Simulation summary

| Formula | Case | Theory | Remark | Indium-115 quadrupolar coupling C_Q [MHz] |
|---|---|---|---|---|
| InGaZnO4 with an amorphous structure | In atom (bonded to 5 O; to 6 O without the defect; 2.53 Å from the defect) at an O vacancy (charge +2; the missing O was bonded to 2 In, 1 Ga and 1 Zn; nearest metals Zn at 2.5 Å, In at 2.5 Å, Ga at 2.7 Å, In at 2.8 Å and Zn at 3.1 Å) | HSE06 on r2SCAN geometries | such values missed their lab check, which had only other elements; a learned potential made the glass | 326 |